Crystal, Space group, Functional, Remark, Enthalpy of mixing ΔH_mix from the P213 end members IrSbSe and IrSbS [meV/atom]
ordered IrSbSe0.5S0.5, P21, vdW-DF-cx, doubtful: it includes the strain energy of another functional's geometry, 11.83